Simulation summary

Zr3N2S (P63/mmc) by DFT (r2SCAN) → mean Bader charge (Zr) 1.82 e, mean Bader charge (N) -1.97 e, mean Bader charge (S) -1.51 e
MoUK2O6 (I4/mmm, #139) by r²SCAN+U → electron mass (in the ab plane) 1.3 m_e, electron mass (along c) 48 m_e